Calculated properties

Task: estimate the r²SCAN result for CsRhPd3Te2 in Amm2.
Answer: density 7.74 g/cm³, energy above competing phases 95 meV/atom, cohesive energy 3.69 eV/atom and states at Fermi level 0.60 per eV per atom

Task: estimate the r²SCAN+rVV10 result for GdIn13TeSe20 in P1.
Answer: density 5.87 g/cm³, energy above competing phases 29 meV/atom and cohesive energy 3.46 eV/atom

Task: estimate the r²SCAN result for HoIrSb in Pnma.
Answer: density 12.68 g/cm³ and states at Fermi level 0.429 per eV per atom

Task: estimate the r²SCAN result for Na3Li4SrAg2Mg2Te8 in Pm.
Answer: density 4.23 g/cm³, energy above competing phases 81 meV/atom, cohesive energy 2.91 eV/atom and states at Fermi level 0.16 per eV per atom

Task: estimate the r²SCAN+rVV10 result for CsMnSe2 in P6222.
Answer: density 4.44 g/cm³, energy above competing phases 88 meV/atom and cohesive energy 3.46 eV/atom

Task: estimate the r²SCAN+rVV10 result for Na3SbO in Pnnm.
Answer: density 2.93 g/cm³ and cohesive energy 2.86 eV/atom

Task: estimate the rev-vdW-DF2 result for Y3C4I2 in C2/m.
Answer: density 5.05 g/cm³, energy above competing phases 39 meV/atom and states at Fermi level 0.23 per eV per atom

Q: What does r²SCAN give for potassium aluminum tungstate (KAlW2O8) in R-3m?
A: The density is 4.14 g/cm³ and the cohesive energy is 6.07 eV/atom.

Q: What does r²SCAN+U give for GaIrV2O8 in Cm?
A: The density is 6.72 g/cm³ and the energy above competing phases is 72 meV/atom.

Task: estimate the r²SCAN result for V3AuC2 in P63/mmc.
Answer: density 9.15 g/cm³, energy above competing phases 48 meV/atom, cohesive energy 5.93 eV/atom and states at Fermi level 0.82 per eV per atom

Q: What does r²SCAN give for Li3Mg13Al13As4Se8S20 in P-42m?
A: The density is 2.68 g/cm³, the energy above competing phases is 24 meV/atom and the cohesive energy is 4.02 eV/atom.

Q: What does r²SCAN give for Mg3WO6 in R3?
A: The density is 5.60 g/cm³ and the cohesive energy is 5.77 eV/atom.

Q: What does r²SCAN+rVV10 give for Na2Pb2TeSe2 in R-3m?
A: The density is 6.11 g/cm³, the energy above competing phases is 27 meV/atom and the cohesive energy is 3.18 eV/atom.

Task: estimate the r²SCAN result for Ho14Si3As13 in P-3m1.
Answer: density 7.96 g/cm³, energy above competing phases 37 meV/atom and states at Fermi level 0.12 per eV per atom

Q: What does r²SCAN give for Sc8Ru7Te2 in Pma2?
A: The density is 6.79 g/cm³, the energy above competing phases is 123 meV/atom, the cohesive energy is 5.36 eV/atom and the states at Fermi level is 0.53 per eV per atom.

Q: What does r²SCAN give for CeCo2Si2 in I4/mmm (no spin)?
A: The density is 6.98 g/cm³, the cohesive energy is 5.23 eV/atom and the states at Fermi level is 0.956 per eV per atom.

Task: estimate the r²SCAN result for RbHf4N5 in P-6m2.
Answer: density 10.79 g/cm³, energy above competing phases 106 meV/atom, cohesive energy 6.61 eV/atom and states at Fermi level 0.18 per eV per atom

Task: estimate the r²SCAN+rVV10 result for Ba3PoS2 in P63/mmc.
Answer: density 5.17 g/cm³, energy above competing phases 53 meV/atom and cohesive energy 4.74 eV/atom

Q: What does r²SCAN give for CaY7Ag2Si6As4 in R3m?
A: The density is 5.07 g/cm³, the energy above competing phases is 29 meV/atom, the cohesive energy is 4.88 eV/atom and the states at Fermi level is 0.16 per eV per atom.

Task: estimate the r²SCAN result for LiAlTa2Nb2O12 in Cmm2.
Answer: density 6.50 g/cm³, energy above competing phases 35 meV/atom and cohesive energy 6.76 eV/atom

Task: estimate the r²SCAN+rVV10 result for CeTe2I2 in C2/m.
Answer: density 5.36 g/cm³, energy above competing phases 101 meV/atom and cohesive energy 3.55 eV/atom

Task: estimate the r²SCAN+U result for K16CoMo7O32 in Pm.
Answer: density 3.02 g/cm³ and energy above competing phases 37 meV/atom

Q: What does r²SCAN+rVV10 give for GeOsS in P21/c?
A: The density is 10.23 g/cm³, the energy above competing phases is 81 meV/atom and the cohesive energy is 5.49 eV/atom.

Task: estimate the r²SCAN+rVV10 result for Y2Ge3Cl in Cmcm.
Answer: density 5.65 g/cm³, energy above competing phases 47 meV/atom, cohesive energy 4.85 eV/atom and states at Fermi level 0.22 per eV per atom